Computed values

HSE06 + SOC predicts that electron carriers in K$_2$Cd(SeO$_3$)$_2$ [R$\bar{3}$m] has a Seebeck coefficient at 300 K and a carrier concentration of 1e+18 cm⁻³ of -455 μV K⁻¹, a Seebeck coefficient at 300 K and a carrier concentration of 1e+19 cm⁻³ of -262 μV K⁻¹, a Seebeck coefficient at 300 K and a carrier concentration of 1e+20 cm⁻³ of -106 μV K⁻¹ and a Seebeck coefficient at 300 K and a carrier concentration of 1e+21 cm⁻³ of -98 μV K⁻¹.

r2SCAN + SOC gives electron carriers in As$_2$SeS$_2$ [R$\bar{3}$m] (remark: The undoped crystal's own electrons and holes change the coefficient by 10 μV/K or more up to 10¹⁹ per cm³ at 900 K, and the second set's often at heavier doping and lower temperature too. Those values hang on the gap, and on giving electrons and holes the same relaxation time. r2SCAN usually makes a gap too narrow. HSE06 gives these bands a gap of 1.16 eV) a Seebeck coefficient at 300 K and a carrier concentration of 1e+18 cm⁻³ of -452 μV K⁻¹, a Seebeck coefficient at 300 K and a carrier concentration of 1e+19 cm⁻³ of -265 μV K⁻¹, a Seebeck coefficient at 300 K and a carrier concentration of 1e+20 cm⁻³ of -115 μV K⁻¹ and a Seebeck coefficient at 300 K and a carrier concentration of 1e+21 cm⁻³ of -71 μV K⁻¹.

HSE06 + SOC gives p-type conduction in Mg$_2$AlSbO$_6$ [R3] a Seebeck coefficient at 300 K and a carrier concentration of 1e+18 cm⁻³ of 732 μV K⁻¹, a Seebeck coefficient at 300 K and a carrier concentration of 1e+19 cm⁻³ of 534 μV K⁻¹, a Seebeck coefficient at 300 K and a carrier concentration of 1e+20 cm⁻³ of 338 μV K⁻¹ and a Seebeck coefficient at 300 K and a carrier concentration of 1e+21 cm⁻³ of 157 μV K⁻¹.

r2SCAN + SOC predicts that holes in RbCa2Ta3O10 [P4/mmm] has a Seebeck coefficient at 300 K and a carrier concentration of 1e+18 cm⁻³ of 752 μV K⁻¹, a Seebeck coefficient at 300 K and a carrier concentration of 1e+19 cm⁻³ of 554 μV K⁻¹, a Seebeck coefficient at 300 K and a carrier concentration of 1e+20 cm⁻³ of 356 μV K⁻¹ and a Seebeck coefficient at 300 K and a carrier concentration of 1e+21 cm⁻³ of 154 μV K⁻¹.

r2SCAN + SOC predicts that holes in normal spinel Mg2TiO4 [Fd-3m] has a Seebeck coefficient at 300 K and a carrier concentration of 1e+18 cm⁻³ of 814 μV K⁻¹, a Seebeck coefficient at 300 K and a carrier concentration of 1e+19 cm⁻³ of 616 μV K⁻¹, a Seebeck coefficient at 300 K and a carrier concentration of 1e+20 cm⁻³ of 418 μV K⁻¹ and a Seebeck coefficient at 300 K and a carrier concentration of 1e+21 cm⁻³ of 224 μV K⁻¹.

HSE06 + SOC gives p-type conduction in thenardite (sodium sulfate) [Fddd] (remark: The holes are so heavy that they may hop rather than move in bands, which the calculation assumes) a Seebeck coefficient at 300 K and a carrier concentration of 1e+18 cm⁻³ of 777 μV K⁻¹, a Seebeck coefficient at 300 K and a carrier concentration of 1e+19 cm⁻³ of 579 μV K⁻¹, a Seebeck coefficient at 300 K and a carrier concentration of 1e+20 cm⁻³ of 380 μV K⁻¹ and a Seebeck coefficient at 300 K and a carrier concentration of 1e+21 cm⁻³ of 182 μV K⁻¹.

r2SCAN + SOC gives electrons in La(CO3)F [P-62m] (remark: The electrons are so heavy that they may hop rather than move in bands, which the calculation assumes) a Seebeck coefficient at 300 K and a carrier concentration of 1e+18 cm⁻³ of -765 μV K⁻¹, a Seebeck coefficient at 300 K and a carrier concentration of 1e+19 cm⁻³ of -567 μV K⁻¹, a Seebeck coefficient at 300 K and a carrier concentration of 1e+20 cm⁻³ of -370 μV K⁻¹ and a Seebeck coefficient at 300 K and a carrier concentration of 1e+21 cm⁻³ of -179 μV K⁻¹.

r2SCAN + SOC gives electron carriers in SrTa$_4$O$_{11}$ [P6$_3$22] a Seebeck coefficient at 300 K and a carrier concentration of 1e+18 cm⁻³ of -615 μV K⁻¹, a Seebeck coefficient at 300 K and a carrier concentration of 1e+19 cm⁻³ of -418 μV K⁻¹, a Seebeck coefficient at 300 K and a carrier concentration of 1e+20 cm⁻³ of -228 μV K⁻¹ and a Seebeck coefficient at 300 K and a carrier concentration of 1e+21 cm⁻³ of -71 μV K⁻¹.